Computed values

Zn6Au3La2 (P31m), neutral V(Au) center, 33-atom cell
functional: DFT (PBEsol)
density of electronic states g(E) within roughly 0.4 eV on either side of the Fermi level: 0.573 states/eV per atom

TiWSi2 (Pmn21)
functional: DFT-LDA
density of electronic states g(E) within roughly 0.2 eV on either side of the Fermi level: 0.474 states/eV per atom

2H-silicon, Nb(Si) center, 1 in 36
functional: DFT (PBEsol)
total magnetization of the cell: 0.999 μB
maximum atom-resolved spin moment: 0.559 μB

Al3Pd2La (P6/mmm), In(Pd) center, 1 in 12
functional: DFT (PBEsol)
substitution energy: 1.64 eV

AlKS2 (C2), Zn(Al) center (site 2 of 2), 1 in 8
functional: r2SCAN meta-GGA
total magnetization of the cell: 1 μB
maximum atom-resolved spin moment: 0.247 μB

MoZrTi2Se3S5 (Cm)
functional: rVV10
computed bandgap energy: 0.00 eV

PdSrSi3 (I4mm)
functional: r²SCAN+SOC
density of electronic states g(E) within roughly 0.2 eV on either side of the Fermi level: 0.317 states/eV per atom

Ti2TeSe6 (C2/m)
functional: rVV10
average volume per atom: 25.4 Å^3/atom

Cs2N3Br (P4/mbm)
functional: LAK
remark: doubtful: it includes the strain energy of another functional's geometry
formation energy per atom: -0.90 eV per atom

Ni2Pd2TiHf2As4 (Pm)
functional: HSE06 hybrid DFT
computed bandgap energy: 0.00 eV

Cd5Mg3Te8 (Pm), Bi(Te) center (site 4 of 8), 1 in 16
functional: r²SCAN+rVV10
remark: doubtful: the moment doesn't fit the electron count, so bands are partly filled on this k-mesh
total magnetization of the cell: 0.778 μB
maximum atom-resolved spin moment: 0.238 μB

LaScPd2Ga2 (P-3m1), (10-10) surface, 7.7 Å film
functional: DFT (PBEsol)
surface energy γ: 1.44 J/m²